DFT results

r2SCAN meta-GGA run on InGaZnO4 (R3m) with Pb on 6.25% of the Ga sites (7.7×10²⁰ cm⁻³), crystal with Ga and Zn in separate layers, periodic array of neutral dopants, at the undoped r2SCAN lattice, no spin-orbit coupling (remark: not checked against measurements; its carriers are neither clearly free nor bound) finished: theoretical first moment of the majority-spin Pb s-derived in-gap band, measured from the VBM = 1.39 eV, theoretical bottom of the majority-spin lead s level in the gap above the valence band edge = 1.32 eV, theoretical upper band edge of the in-gap Pb s level (majority spin) above the VB edge = 1.44 eV, occupation of the majority-spin Pb s level in the band gap = 96 %, on-site Pb contribution to the majority-channel Pb s state in the forbidden gap = 32 %